DFT results

CoCu2 (C2/m) by DFT (PBEsol) => mean distance from the Co site to its 12 nearest neighbours 2.496 Å